First-principles data

At the r²SCAN level, the niobium nickel boride NbNiB2 (space group Pnma, No. 62) shows an E_form of -0.66 eV atom⁻¹.

At the r2SCAN+U level, the magnesium manganese titanium oxide Mg3Mn2TiO6 (space group C2, No. 5) shows an E_form of -2.57 eV atom⁻¹.